r2SCAN run on KAg3GaTa3O12 (P2_1/m, no. 11) finished: density = 8.27 g/cm³, energy above competing phases = 79 meV/atom, cohesive energy = 5.58 eV/atom, states at Fermi level = 0.22 per eV per atom
r2SCAN run on Co3Rh8Ge4 (P4/mmm, no. 123) finished: density = 10.49 g/cm³, energy above competing phases = 25 meV/atom, cohesive energy = 5.23 eV/atom, states at Fermi level = 0.16 per eV per atom